Compound	Symmetry	Functional	Result
alpha-GaF3	-	the Bethe-Salpeter equation for an X-ray absorption spectrum (on r2SCAN's bands)	cross-section at the first peak of the F K edge by the Bethe-Salpeter equation 1.46 Mb
Sr4TlO5	I4/m	r2SCAN+rVV10	shear modulus 52 GPa; Young's modulus 132 GPa